When ZrTlAl₂ (P4/mmm) is calculated with HSEsol+SOC, the bulk elastic modulus is 100 GPa.